formula, system, functional, remark, isotropic ¹⁸⁷Re hyperfine coupling a [MHz], axial ¹⁸⁷Re hyperfine coupling b (A∥ = a + 2b) [MHz]
diamond cubic Si, "substitutional Re, charge 0, spin 1/2, about D2d symmetry, nucleus: Re with 4 Si at 2.37 Å, part of the defect and with the most spin", DFT-HSE06, "transition-metal guests' couplings missed their lab check; a mean over unlike nuclei or directions; the orbital term is left out, and may be large", 44.6, -48.2